Calculated properties

r²SCAN with HSE06 band edges gives B vacancy in RbZn4(BO3)3 (space group P2/c) (site 2f at 0.5 0.65 0.25) (remark: further charges may be stable) a 0–0 transition energy for hole capture starting from charge state -2 of 2.86 eV, a relaxation energy for hole capture in charge state -2 of 1.87 eV, a ⟨ħω⟩ (h⁺ capture, initial q = -2) of 19 meV, a lower-bound estimate of the Huang–Rhys parameter S for hole trapping in charge state -2 of 96.5, a crossing-point barrier for nonradiative multiphonon hole capture by the center in charge state -2 of 0.13 eV and a PL band maximum ħω_max for radiative capture of a VBM hole in charge state -2 of 0.99 eV.

r²SCAN+U gives a neutral vacancy on the nickel sublattice in lanthanum nickel ruthenium oxide (La2NiRuO6) (space group P21/c) (Ni-rich) a total magnetic moment change ΔM of 4 μB.